Calculated properties

| crystal | symmetry | theory | formation energy [eV per atom] |
|---|---|---|---|
| TiCdGeO$_{5}$ | C2/c | DFT-r2SCAN | -2.3 |